Simulation summary

DFT-HSE06 predicts that AlBGeO₆Sr (space group R3̄) has a theoretical VBM–CBM gap of 5.70 eV.